Simulation summary

monoclinic ordered Ge₀.₃₇₅Si₀.₆₂₅ (No. 6), -2.4% [100] uniaxial strain, lateral dimensions fixed / GFN1-xTB (tight binding) / E_strained − E_unstrained 5.938 meV per atom / uniaxial stress (tension positive) -3.533 GPa